According to r2SCAN+rVV10, AsIn4P2Sb in I-42m, tetragonal has a harmonic average of the effective mass of holes over crystal directions of 0.080 mₑ. According to EV93, Ag2Cs2HfS3Se in P1, triclinic (remark: doubtful) has a harmonic average of the effective mass of holes over crystal directions of 0.972 mₑ. At the GGA-PBEsol level, HgMg3STe3 in Amm2, orthorhombic shows a harmonic average of the effective mass of holes over crystal directions of 0.289 mₑ. According to SCAN+rVV10, AsLi3Se4 in P-43m, cubic (remark: doubtful) has a harmonic average of the effective mass of holes over crystal directions of 1.472 mₑ. At the r2SCAN+D3(BJ) level, B2Cs6OS5 in Pm, monoclinic (remark: doubtful) shows a harmonic average of the effective mass of holes over crystal directions of 3.522 mₑ. At the r²SCAN level, LaNaNbO6Sc in R3, rhombohedral shows a harmonic average of the effective mass of holes over crystal directions of 2.132 mₑ and a frequency of the highest optical mode at Γ in the computed cell of 715.5 cm⁻¹. According to r²SCAN, magnesium lead selenide (MgPb2Se3) in P-3m1, trigonal (+1.2% biaxial strain parallel to (0001)) has a harmonic average of the effective mass of holes over crystal directions of 0.207 mₑ, an E_strain of 1.966 meV atom⁻¹ and an avg. in-plane stress (+ = tension) of 1.006 GPa. According to AK13, Ba2MgSb2 in Cmc21 has a harmonic average of the effective mass of holes over crystal directions of 0.520 mₑ. At the TASK level, cesium cadmium arsenide (CsCdAs) in C2/m, monoclinic (remark: doubtful) shows a harmonic average of the effective mass of holes over crystal directions of 0.530 mₑ. According to GGA-PBEsol, sodium rubidium thallium chloride (NaRb2TlCl6) in R-3, rhombohedral (remark: doubtful) has a harmonic average of the effective mass of holes over crystal directions of 1.859 mₑ. According to MVS, magnesium lanthanum niobium oxide (Mg2LaNbO6) in R3, rhombohedral has a harmonic average of the effective mass of holes over crystal directions of 1.705 mₑ. At the GGA-PBEsol level, KIF6 (potassium hexafluoroiodate(V)) in R-3, rhombohedral shows a harmonic average of the effective mass of holes over crystal directions of 4.098 mₑ, an arithmetic mean of the Voigt and Reuss shear moduli of 5.76 GPa, a Hill-averaged Young's modulus of 14.94 GPa, a second-order elastic constant C11 of 22.56 GPa and a second-order elastic constant C12 of 11.22 GPa. At the vdW-DF3-opt2 level, Pb3SSe2 in P-3m1, trigonal (remark: doubtful) shows a harmonic average of the effective mass of holes over crystal directions of 0.117 mₑ. At the GGA-PBEsol level, RbGaGeBr2Cl4 in C2 shows a harmonic average of the effective mass of holes over crystal directions of 3.546 mₑ and a frequency of the highest optical mode at Γ in the computed cell of 260.3 cm⁻¹. According to r²SCAN, InAl4As4Sb in I-4m2 has a harmonic average of the effective mass of holes over crystal directions of 0.223 mₑ. According to OFR2, HSbSi in R3m, rhombohedral (remark: doubtful) has a harmonic average of the effective mass of holes over crystal directions of 0.270 mₑ. At the GGA-PBEsol level, Mg3HgO4 in P-43m shows a harmonic average of the effective mass of holes over crystal directions of 1.215 mₑ, an arithmetic mean of the Voigt and Reuss shear moduli of 33.27 GPa, a Hill-averaged Young's modulus of 90.84 GPa, a second-order elastic constant C11 of 134.7 GPa and a second-order elastic constant C12 of 101.2 GPa. According to PBEsol+D3(BJ), Bi2O2S3Sr2 in C2/m, monoclinic has a harmonic average of the effective mass of holes over crystal directions of 0.589 mₑ. According to LDA, potassium sodium platinum hydride (KNa3Pt2H4) in P-4m2, tetragonal (remark: doubtful) has a harmonic average of the effective mass of holes over crystal directions of 5.493 mₑ. At the r²SCAN level, CsS2Sb in R-3m, rhombohedral shows a harmonic average of the effective mass of holes over crystal directions of 0.724 mₑ. At the r2SCAN+D3(BJ)-ATM+SOC level, AlAsO8SbY in I-4m2, tetragonal shows a harmonic average of the effective mass of holes over crystal directions of 1.775 mₑ. At the PBEsol+D3(BJ) level, BaSrAuP in F-43m shows a harmonic average of the effective mass of holes over crystal directions of 0.198 mₑ. At the r²SCAN level, potassium lithium bismuth antimonide (K2Li4BiSb) in Pmm2, orthorhombic shows a harmonic average of the effective mass of holes over crystal directions of 0.321 mₑ. At the GGA-PBEsol level, ScTiNO2 in I212121 shows a harmonic average of the effective mass of holes over crystal directions of 0.849 mₑ.